## SrCdAsI (space group R-3m), +2% biaxial strain parallel to (0001)
CAM-B3LYP results
remark: doubtful: the k-mesh, or the interpolation on it, may be too coarse
calculated smallest direct gap: 4.071 eV